Calculated properties

Compound  Space group  Functional  Volume [Å³/atom]
Nb1 Te5  Cmcm, no. 63  DFT-r2SCAN  34.5
CaThRh4  F-43m  DFT-r2SCAN  18.0
Al4 Pt1 Si2 Tb2  I4/mmm, no. 139  DFT-r2SCAN  18.9
Br5 N1 Na2 O1 Ru1  Pnma, no. 62  r2SCAN+rVV10  25.6